the cubic TcV (110) surface (space group Pm-3m, cubic) (10.6 Å slab) was studied in r²SCAN+SOC, where its calculated VBM–CBM gap equals 0.00 eV.

Within r2SCAN, the cubic Cu<sub>3</sub>Zn (111) surface (space group Pm-3m, cubic) (8.4 Å slab) is found to have a calculated VBM–CBM gap of 0.00 eV.